The (100) surface of BaZrIr [P4/nmm] (7.0 Å film) was studied in r2SCAN+SOC, where its density of states within about 0.2 eV of the Fermi level equals 1.380 states/eV per atom.
The (110) surface of TiPt<sub>2</sub>CuAl<sub>2</sub> [P2/m] (7.5 Å thick) was studied in HSEsol, where its density of states within about 0.2 eV of the Fermi level equals 0.454 states/eV per atom.
The (100) surface of Ti4Nb4Rh [I4/mmm] (9.6 Å film) was studied in HSE, where its density of states within about 0.2 eV of the Fermi level equals 0.696 states/eV per atom.
The (110) surface of ZrRuSb [F-43m] (11.1 Å thick) was studied in GGA-PBEsol, where its density of states within about 0.2 eV of the Fermi level equals 0.998 states/eV per atom.
The (100) surface of BaRuZnP [P4/nmm] (5.9 Å thick) was studied in optB88-vdW, where its density of states within about 0.2 eV of the Fermi level equals 0.658 states/eV per atom.
The (001) surface of V<sub>2</sub>CuGa [P2<sub>1</sub>/m] (8.3 Å thick) was studied in HISS, where its density of states within about 0.2 eV of the Fermi level equals 0.634 states/eV per atom.
Within GGA-PBEsol, TaAuAl [P4/nmm] is found to have a density of states within about 0.2 eV of the Fermi level of 0.495 states/eV per atom, a shear modulus (Hill average) of 51.54 GPa, a Young's modulus (Hill average) of 139.1 GPa, an elastic constant C11 of 195.3 GPa, an elastic constant C12 of 139.1 GPa and an elastic constant C13 of 120.4 GPa.
Ba<sub>2</sub>Pt<sub>4</sub>InSn [P-3m1] was studied in HSE (remark: doubtful), where its density of states within about 0.2 eV of the Fermi level equals 0.393 states/eV per atom.
Within LDA, the (001) surface of FeCo<sub>4</sub>Ni<sub>4</sub> [I4/mmm] (6.9 Å thick) is found to have a density of states within about 0.2 eV of the Fermi level of 1.406 states/eV per atom, a spin polarisation near the Fermi level of -73.09 % and a largest spin moment on one atom of 3.035 μB.
Within LDA, the (100) surface of Ru4NiSi5 [C2/m] (17.6 Å film) is found to have a density of states within about 0.2 eV of the Fermi level of 0.459 states/eV per atom.
The (110) surface of TiWCr<sub>2</sub>N<sub>2</sub> [P4mm] (4.1 Å thick) was studied in GGA-PBEsol, where its density of states within about 0.2 eV of the Fermi level equals 0.687 states/eV per atom.
Within r²SCAN, the (110) surface of Y<sub>3</sub>Co<sub>2</sub>Zn [P4/mmm] (9.4 Å thick) is found to have a density of states within about 0.2 eV of the Fermi level of 0.778 states/eV per atom, a spin polarisation near the Fermi level of -10.62 % and a largest spin moment on one atom of 1.338 μB.